Calculated properties

4Hb-TaSe₂, 2D sheet, 1L; PBE+D3(BJ); avg. NN distance rNN: 2.599 Å; thickness d from the bottommost to the topmost atom: 3.334 Å; a: 3.454 Å